DFT results

crystal, symmetry, functional, C44 [GPa], Voigt-Reuss-Hill Poisson ratio ν_VRH, longitudinal wave speed c_L in a polycrystal [km s⁻¹], transverse wave speed c_T in a polycrystalline solid [km s⁻¹], Debye temperature from elastic wave velocities [K]
ordered GaP0.5As0.5, R-3m, MACE-MPA-0 (machine-learned potential), 51.85, 0.286, 4.904, 2.684, 341.2